Calculated properties

In2 Mg2 S5(0001) slab (P-3m1, No. 164); the study of adsorption in HSE06 (starting from r2SCAN's structures); oxygen adsorption energy calculated with the HSE06 hybrid functional 2.90 eV; sulfur adsorption energy calculated with the HSE06 hybrid functional 2.12 eV; E_ads(O) − E_ads(S) (HSE06) 0.77 eV
O16 Pb1 Zr7 (P1, No. 1); HSE; calculated band gap Eg 3.82 eV